2nd TS of Zr-O scission in ZrO₂ wet etching (etchant HF, water solvent, cluster model Zr(OH)₂F-OZr(OH)₃), 3 further explicit waters, etchant at 1 mol/L, a path on which the metal first binds the new group; at this point: Zr-O breaks by ωB97M-V/SMD//B3LYP-D4 → Wiberg bond index (WBI) for the Zr-O bond to the departing group 0.06, q_IAO(central Zr) 1.85 e, net atomic charge of the leaving O from IAO population analysis -0.69 e